Simulation summary

Compound; Case; Functional; Remark; Result
monolayer GaS on TiN(110); -; r2SCAN+rVV10 with HSE06 band edges; "the sheet didn't stay whole; this method failed a lab check: a barrier's change between two contacts, against spectra"; "Schottky barrier height for electrons 0.979 eV; Schottky barrier height for holes 2.295 eV"
Ga- or In-site Sn at the In₀.₅Ga₀.₅As-on-InP(001) interface; incorporated dose: 1.43x10^14 at/cm2; HSE06; -; "interface segregation energy with respect to a bulk-like site in InP -0.19 eV; interface segregation energy with respect to a bulk-like site in In₀.₅Ga₀.₅As 0.04 eV; impurity energy difference (In₀.₅Ga₀.₅As bulk minus InP bulk) -0.23 eV"
monoclinic Pd₅B₂(100)/rhombohedral Fe₂O₃(01-12); -; r2SCAN+rVV10; -; "shortest distance across the interface 1.37 Å; interface dipole Δ 0.22 eV"
Pm-3n V3Si(100) on Ibam Ba2ZnBi2(010); -; r2SCAN+rVV10; this method failed a lab check: work of separation; work of separation 1.27 J/m^2
Im-3m Cs(111) on R-3c Cr2O3(0001); -; r2SCAN+rVV10 with HSE06 band edges; this method failed a lab check: a barrier's change between two metals on one substrate; "Schottky barrier height for electrons 0.82 eV; Schottky barrier height for holes 3.73 eV"
B1 KI(110) deposited on tetragonal BaHfN₂(001); -; r2SCAN+rVV10 with HSE06 band edges; -; "ΔE_v (KI relative to BaHfN₂) -3.08 eV; ΔE_c (KI relative to BaHfN₂) -0.51 eV"
tetragonal MgSiAs₂(001) deposited on chalcopyrite MgGeAs₂(001), fit 2; -; r2SCAN+rVV10; not checked against measurements; "ΔE_v (MgSiAs₂ relative to MgGeAs₂) -0.18 eV; ΔE_c (MgSiAs₂ relative to MgGeAs₂) 0.04 eV"
NaTa₀.₅Sb₀.₅O₃/K₀.₅Ag₀.₅TaO₃ interface, (001) orientation, at the in-plane lattice constant of BiAl₀.₇₅Sc₀.₂₅O₃; -; a dielectric-dependent hybrid + spin-orbit coupling; -; "ΔE_v (NaTa₀.₅Sb₀.₅O₃ relative to K₀.₅Ag₀.₅TaO₃) -1.190 eV; computed band gap of NaTa₀.₅Sb₀.₅O₃ 5.525 eV; computed band gap of K₀.₅Ag₀.₅TaO₃ 3.246 eV"
CdTe(110)/Zn interface; -; r2SCAN with HSE06 band edges; "this method failed a lab check: a barrier's change between two contacts on one III–V crystal; this method failed a lab check: a barrier's change between two nitrides or other such compounds on Si or Ge"; "Schottky barrier height for electrons 0.36 eV; Schottky barrier height for holes 0.89 eV"
cubic ScPt(110) contact to chalcopyrite CaGeN₂(001); -; r2SCAN+rVV10 with HSE06 band edges; this method failed a lab check: a barrier's change between two metals on one substrate; "Schottky barrier height for electrons 1.68 eV; Schottky barrier height for holes 2.33 eV"
Ge on (001)-oriented Si₀.₂₅Ge₀.₇₅ with Sn occupying Ge or Si lattice sites at the interface; incorporated dose: 1.59x10^14 at/cm2; r2SCAN; the alloy is an ordered stand-in; "E(Ge site, 1st atomic layer of Ge) − E(main interface site) 0.01 eV; ΔE (substituting for Ge in Ge atomic layer 2, relative to the main interface site) 0.00 eV; relative energy when substituting for Ge in the bulk-like region of Ge (main interface site = 0) 0.01 eV"
H interstitial at the Pt(001)/GaN(0001) interface; incorporated dose: 0.71x10^14 at/cm2; r2SCAN; "an idealized interface; this method failed its lab check on Si and Ge"; electron barrier change due to interface doping, Φ_Bn(doped) − Φ_Bn(clean) 0.00 eV